Within LAK on r2SCAN geometries, a Zn atom (bonded to 4 O; 3.35 Å from the defect) at an O vacancy holding two H (charge 0; as two H on metals; the missing O was bonded to 2 Ga and 1 Zn; nearest metals Ga at 1.8 Å, Zn at 2.0 Å, Ga at 2.8 Å, Zn at 3.2 Å and Zn at 3.3 Å) in a-Ga-Zn-O (cation ratio Ga:Zn = 1:5) (remark: such values missed their lab check; a learned potential made the glass; includes a lasting rearrangement of the glass) is found to have a C_Q(⁶⁷Zn) of -19.3 MHz.
A Zn atom (bonded to 4 O at 1.95 to 2.05 Å) in In-Ga-Zn oxide (amorphous, 1:3:6 metal atomic ratio) (quenched sample no. 7, free of defects) was studied in r2SCAN with semicore states (remark: such values missed their lab check; a learned potential made the glass), where its C_Q(⁶⁷Zn) equals 19.9 MHz.
Within LAK on r2SCAN geometries, a Zn atom (bonded to 4 O; 2.91 Å from the defect) at an O vacancy (charge +2; the missing O was bonded to 1 In and 3 Zn; nearest metals Zn at 2.1 Å, Zn at 2.3 Å, In at 2.6 Å, Zn at 2.9 Å and Zn at 2.9 Å) in a-In-Zn-O (cation ratio In:Zn = 1:2) (remark: such values missed their lab check; a learned potential made the glass) is found to have a C_Q(⁶⁷Zn) of 36.5 MHz.
Within r2SCAN meta-GGA, a Zn atom (bonded to 3 O; to 4 O without the defect; 2.84 Å from the defect) at an O vacancy with one H 2.5 Å away (charge -1; as H on metal; the missing O was bonded to 1 In and 2 Zn; the metals nearest to the vacant site are Zn at 1.2 Å, In at 1.9 Å, Zn at 2.8 Å, Ga at 3.1 Å and Ga at 3.4 Å) in low-density amorphous InGaZnO4 (5.24 g/cm³) (remark: such values missed their lab check; a learned potential made the glass; metals trap two of the electrons, and in HSE06 such forms are almost never as stable as charge +1) is found to have a C_Q(⁶⁷Zn) of 50.9 MHz and a quadrupole asymmetry parameter η of 0.11.
Within LAK on r2SCAN geometries, a Zn atom (bonded to 4 O; 3.68 Å from the defect) at an O vacancy (charge 0; the missing O was bonded to 2 Ga and 1 Zn; nearest metals Zn at 1.6 Å, Ga at 1.7 Å, Ga at 2.3 Å, Ga at 2.8 Å and Zn at 3.7 Å) in In-Ga-Zn oxide (amorphous, 1:2:1 metal atomic ratio) (remark: such values missed their lab check; a learned potential made the glass) is found to have a C_Q(⁶⁷Zn) of -27.1 MHz.
Within LAK on r2SCAN geometries, a Zn atom (bonded to 4 O; 3.96 Å from the defect) at interstitial H (charge +1; as a hydroxyl; nearest metals Zn at 2.2 Å, Ga at 2.5 Å, Zn at 2.5 Å, Zn at 2.9 Å and Ga at 3.0 Å) in a-Ga-Zn-O (cation ratio Ga:Zn = 1:2) (remark: such values missed their lab check; a learned potential made the glass; the sign means little, as η is near 1) is found to have a C_Q(⁶⁷Zn) of 11.4 MHz.
A Zn atom (bonded to 5 O; to 4 O without the defect; 3.13 Å from the defect) at interstitial H (charge -1; as a hydroxyl; nearest metals Zn at 2.4 Å, Zn at 2.6 Å, In at 2.7 Å, In at 2.8 Å and In at 2.8 Å) in a-In-Zn-O (cation ratio In:Zn = 2:1) was studied in r2SCAN meta-GGA (remark: such values missed their lab check; a learned potential made the glass; it may ionize in a larger cell; metals trap two of the electrons, and in HSE06 such forms are almost never as stable as charge +1; the sign means little, as η is near 1), where its C_Q(⁶⁷Zn) equals -29.7 MHz and its quadrupole asymmetry parameter η equals 0.98.
Within HSE06 on r2SCAN geometries, a Zn atom (bonded to 4 O; 3.90 Å from the defect) at an O vacancy holding one H (charge +1; as H on metal; the missing O was bonded to 2 Ga and 1 Zn; nearest metals Ga at 1.5 Å, Ga at 2.1 Å, Zn at 2.3 Å, Ga at 3.3 Å and Ga at 3.4 Å) in amorphous Ga-Zn oxide (Ga:Zn = 1:1) (remark: such values missed their lab check; a learned potential made the glass) is found to have a C_Q(⁶⁷Zn) of -23.2 MHz.
Within r2SCAN with semicore states, a Zn atom (bonded to 4 O at 1.87 to 2.11 Å) in a-In-Zn-O (cation ratio In:Zn = 1:1) (quenched sample no. 5, free of defects) (remark: such values missed their lab check; a learned potential made the glass) is found to have a C_Q(⁶⁷Zn) of 31.2 MHz.
Within LAK on r2SCAN geometries, a Zn atom (neighbours O at 1.96, 2.05 and 2.08 Å; H at 1.75 Å; nearest metal Zn at 2.86 Å; 1.75 Å from the defect) at an O vacancy holding two H (charge 0; as two H on metals; the missing O was bonded to 3 In and 1 Zn; nearest metals In at 1.7 Å, Zn at 2.3 Å, In at 2.4 Å, In at 2.7 Å and In at 3.6 Å) in a-In-Zn-O (cation ratio In:Zn = 1:3) (remark: such values missed their lab check; a learned potential made the glass) is found to have a C_Q(⁶⁷Zn) of -21.5 MHz and a quadrupole asymmetry parameter η of 0.27.
A Zn atom (bonded to 4 O; 3.93 Å from the defect) at an O vacancy (charge +2; the missing O was bonded to 4 Zn; nearest metals Zn at 2.0 Å, Zn at 2.1 Å, Zn at 2.3 Å, Zn at 2.5 Å and Zn at 3.3 Å) in a-In-Zn-O (cation ratio In:Zn = 1:5) was studied in r2SCAN meta-GGA (remark: such values missed their lab check; a learned potential made the glass; includes a lasting rearrangement of the glass), where its C_Q(⁶⁷Zn) equals -26.8 MHz and its quadrupole asymmetry parameter η equals 0.24.
A Zn atom (bonded to 4 O; 3.34 Å from the defect) at an O vacancy holding one H (charge -1; as H on metal; the missing O was bonded to 2 Ga and 1 Zn; nearest metals Ga at 1.8 Å, Ga at 1.9 Å, Ga at 3.1 Å, Ga at 3.1 Å and Zn at 3.3 Å) in a-Ga-Zn-O (cation ratio Ga:Zn = 2:1) was studied in r2SCAN meta-GGA (remark: such values missed their lab check; a learned potential made the glass; metals trap two of the electrons), where its C_Q(⁶⁷Zn) equals 13.1 MHz and its quadrupole asymmetry parameter η equals 0.24.
Within LAK on r2SCAN geometries, a Zn atom (bonded to 4 O at 1.90 to 2.03 Å) in In-Ga-Zn oxide (amorphous, 2:1:3 metal atomic ratio) (quenched sample no. 5, free of defects) (remark: such values missed their lab check; a learned potential made the glass) is found to have a C_Q(⁶⁷Zn) of 12.6 MHz.
A Zn atom (bonded to 4 O; 2.95 Å from the defect) at interstitial H (charge +1; as a hydroxyl; nearest metals Ga at 2.4 Å, Zn at 2.4 Å, Ga at 2.9 Å, Zn at 3.0 Å and In at 3.3 Å) in amorphous In-Ga-Zn oxide (In:Ga:Zn = 2:1:2) was studied in r2SCAN meta-GGA (remark: such values missed their lab check; a learned potential made the glass), where its C_Q(⁶⁷Zn) equals 22.3 MHz and its quadrupole asymmetry parameter η equals 0.75.
A Zn atom (bonded to 5 O; 3.65 Å from the defect) at an O vacancy with one H 2.1 Å away (charge -1; as H on metal; the missing O was bonded to 3 Ga; the metals nearest to the vacant site are Ga at 1.5 Å, Ga at 1.7 Å, Ga at 2.5 Å, Ga at 3.5 Å and Zn at 3.5 Å) in a-Ga-Zn-O (cation ratio Ga:Zn = 5:1) was studied in LAK on r2SCAN geometries (remark: such values missed their lab check; a learned potential made the glass; metals trap two of the electrons; the sign means little, as η is near 1), where its C_Q(⁶⁷Zn) equals -21.2 MHz.